## lautite (CuAsS), Cuᵢ (q = 0) defect, 24-atom simulation cell
r²SCAN results
greatest distance moved by any host atom: 0.138 Å

## Mg7La (P4/mmm), neutral Mg interstitial, under +2% of biaxial strain in the (001) plane, 64-atom cell
PBEsol results
greatest distance moved by any host atom: 1.221 Å

## Hf₃ZrO₈ (P-42m), V_O (q = 0) defect (next to 2 Hf), 24-atom simulation cell
PBE results
greatest distance moved by any host atom: 0.101 Å

## LaNbO4 (I41/a), neutral Nb interstitial, 24-atom cell
r²SCAN results
greatest distance moved by any host atom: 0.314 Å

## Ti (Fm-3m), neutral B interstitial, 27-atom cell
r²SCAN results
greatest distance moved by any host atom: 0.122 Å

## TeSe5 (P1), neutral H interstitial, 36-atom cell
PBE+D3(BJ) results
greatest distance moved by any host atom: 0.476 Å

## HfMoN₂ (P-6m2), Nᵢ (q = 0) defect, 36-atom simulation cell
PBE results
greatest distance moved by any host atom: 0.150 Å

## Zr3CN2 (P-3m1), neutral H interstitial, 24-atom cell
PBEsol results
greatest distance moved by any host atom: 0.096 Å

## YRu2Si2 (I4/mmm), neutral Ru interstitial, 25-atom cell
r²SCAN results
greatest distance moved by any host atom: 0.589 Å

## Mg3CdF8 (Pmmm), neutral H interstitial, 36-atom cell
PBEsol results
greatest distance moved by any host atom: 0.680 Å

## InGaN2 (R3m), neutral Ga interstitial, 28-atom cell
PBE results
greatest distance moved by any host atom: 1.139 Å

## ferroelectric LiNbO₃ (R3c), Oᵢ (q = 0) defect, 40-atom simulation cell
PBEsol results
greatest distance moved by any host atom: 0.770 Å

## LaYNb₂O₈ (C2), Liᵢ (q = 0) defect, 24-atom simulation cell
PBEsol results
greatest distance moved by any host atom: 0.172 Å

## Ti₈C₅ (R-3m), Tiᵢ (q = 0) defect, 26-atom simulation cell
PBEsol results
greatest distance moved by any host atom: 0.509 Å

## YLuSi₂O₇ (C2), Oᵢ (q = 0) defect, 33-atom simulation cell
PBEsol results
greatest distance moved by any host atom: 0.966 Å

## Zr₄WC₅ (R-3m), Hᵢ (q = 0) defect, 30-atom simulation cell
r²SCAN results
greatest distance moved by any host atom: 0.197 Å